First-principles data

When the (001) surface plane of tetragonal Ir8W (space group I4/mmm) (t_film = 3.8 Å) is calculated with r2SCAN+SOC (remark: doubtful: it includes the strain energy of another functional's geometry), the surface formation energy is 3.2 J/m^2.
When tetragonal CdMgS2 (space group P-4m2) is calculated with TM, the calculated E_g is 2.3 eV.